Computed values

missing O atom near the interface of a GeO2 film on Ge(110), 0.6 Å from interface 1 in a-GeO2, coordinated by 2 Ge by HISS (remark: one site in one model; shallow levels aren't counted) → most stable charge state over the full Ge bandgap 0.00 e